DFT results

## AlIn₄P₄Sb(112̄0) surface (space group Cm), t_film = 8.4 Å
r²SCAN+D3(BJ) results
ionization energy: 5.26 eV